monoclinic CoSc4Sb (space group C2/c), (110) surface, 12.8 Å thick layer
functional: r²SCAN
work function: 3.59 eV